DFT results

Calculations on Rh(111) slab, initially bare, with Cl surface coverage of 16.1 atoms per square nanometre (simulation cell with a 0.75 nm² cross-section parallel to the surface) with r²SCAN+rVV10 (remark: a rebuilt layer, which a real surface needn't reach; from a provisional projection; r2SCAN+rVV10's magnetism here may be an artefact) yield an ICOHP_avg,before of retained Rh–Rh back bonds for surface Rh that ends up bonded to 1 added Cl of -1.26 eV and an average back-bond ICOHP to Rh after surface modification (unbroken bonds, surface Rh with 1 added Cl) of -1.24 eV.